Cl6CsRb2Tl (R-3) | r2SCAN with spin–orbit coupling | valence spin splitting 0.00 meV | valence spin splitting coefficient α 0.00 eV Å | conduction spin splitting 0.00 meV | conduction spin splitting coefficient α 0.00 eV Å
KLaO4Zr (P-42_1m) | r2SCAN with spin–orbit coupling | valence spin splitting 10 meV | conduction spin splitting 0.00 meV
Cs2TlBi (P21/m) | r2SCAN with spin–orbit coupling | valence spin splitting 0.00 meV | valence spin splitting coefficient α 0.00 eV Å | conduction spin splitting 0.00 meV | conduction spin splitting coefficient α 0.00 eV Å
Ag4GeO4 (P-1) | r2SCAN with spin–orbit coupling | valence spin splitting 0.00 meV | valence spin splitting coefficient α 0.00 eV Å | conduction spin splitting 0.00 meV | conduction spin splitting coefficient α 0.00 eV Å
Cu3P11 (Cm) | r2SCAN with spin–orbit coupling | valence spin splitting 3 meV | conduction spin splitting 2 meV
Fr2Li3Br5 (C2/m) | r2SCAN with spin–orbit coupling | valence spin splitting 0.00 meV | valence spin splitting coefficient α 0.00 eV Å | conduction spin splitting 0.00 meV | conduction spin splitting coefficient α 0.00 eV Å
ClNa6O5P (F-43m) | r2SCAN with spin–orbit coupling | valence spin splitting 0.00 meV | conduction spin splitting 0.00 meV
CaZnBr4 (Cmcm) | r2SCAN with spin–orbit coupling | valence spin splitting 0.00 meV | valence spin splitting coefficient α 0.00 eV Å | conduction spin splitting 0.00 meV | conduction spin splitting coefficient α 0.00 eV Å